Simulation summary

crystal; symmetry; system; method; calculated band gap [eV]
Hf2Co6B; -; (111)-oriented slab, about 9 Å thick (on the ordered crystal's own axes), with Ni for the outermost Co; r²SCAN; 0.00
MgNi5P2; Immm; -; vdW-DF3-opt1; 0.00
CdInPS; R3m; (11-20) surface, 8.3 Å film; r²SCAN; 1.90
WMoS3Se; C2/m; two-dimensional (2D) nanosheet, 3 layers; SCAN+rVV10; 1.10
CaRhBi; Pnma; (010) surface, 7.0 Å film; r²SCAN; 0.00
NbMoSi; Pnma; (001) surface, 12.0 Å film; HSE06; 0.00
Al5P2AsSb2; R3m; (11-20) surface, 4.1 Å film; r²SCAN; 2.14
Nb2VC2; P4/mbm; -; HSE06; 0.00
Ag2AuGaF6; C2/m; (010) surface, 8.5 Å film; HISS; 4.02
YNi2Zn; Pmma; (001) surface, 6.5 Å film; SG4; 0.00
KN3; R-3m; (11-20) surface, 10.3 Å film; mBEEF; 4.09
Sr5AgZn4; P4/mmm; (101) surface, 14.9 Å film; HSE06; 0.00
Ni2Co3Cu3Al8; Amm2; -; BEEF-vdW; 0.00
Pt2AuTe3; P-3m1; (0001) surface, 15.3 Å film; HSE06; 0.00
WRu2Si; -; (110)-oriented slab, about 8 Å thick (on the ordered crystal's own axes), with Ni for the outermost Ru; HISS; 0.00
GaPTe2Se2; P1; -; PBEsol; 0.39
BiGaO3; Pnma; -; N12-SX; 4.28
Cs2HgF6; Fm-3m; (110) surface, 9.6 Å film; r2SCAN+SOC; 0.00
MoNCl3; P-1; two-dimensional (2D) nanosheet, 1 layer; HSE06; 2.83
ZrTaSi; P4/nmm; (100) surface, 3.8 Å film; HISS; 0.00
BeHgS2; Pna21; (100) surface, 12.8 Å film; HSE12s; 2.79
K2NaBi; P63/mmc; (10-10) surface, 4.9 Å film; HISS; 0.53
Y2NiGe; P21/m; (010) surface, 4.1 Å film; HSE06; 0.32
Y4SiGeS2; I-4m2; (100) surface, 11.3 Å film; SG4; 0.00